Calculated properties

With r²SCAN, we obtain for La2Ru2Zn15 (R-3m) a compression modulus of 98 GPa.
Calculations on BPN3H9 (No. 14) with r²SCAN+rVV10 yield a compression modulus of 11 GPa.
With r²SCAN, we obtain for BiRh3O6 (No. 65) a compression modulus of 214 GPa.
With r²SCAN, we obtain for ordered MgGa0.5Al1.5 (No. 166) a compression modulus of 68 GPa.
With r²SCAN+rVV10, we obtain for Ba2Sr2Sb2O (No. 139) a compression modulus of 43 GPa.
With r²SCAN, we obtain for SrAg4Ga (No. 65) a compression modulus of 70 GPa.
With r²SCAN+U, we obtain for Sr3Cr2ZrO9 (No. 5) a compression modulus of 175 GPa.
Calculations on SrY3Fe4O12 (No. 6) with r²SCAN+U yield a compression modulus of 182 GPa.